Task: estimate the r2SCAN result for TiPt2Ga (P6_3/mmc).
Answer: bulk resistivity at room temperature 30 uOhm cm

Q: What does r2SCAN give for CdHgSeTe (Pm) (-1.6% uniaxial strain along [001])?
A: The total energy per atom referenced to zero strain is 1.064 meV per atom and the tension-positive uniaxial stress is -0.659 GPa.

Q: What does TASK give for Sr2AuP (R3m)?
A: The electron effective mass m* is 0.46 m₀.

Q: What does WC give for HfZr3 (Pmm2) (remark: doubtful)?
A: The average Fermi velocity is 2.826 10⁵ m/s.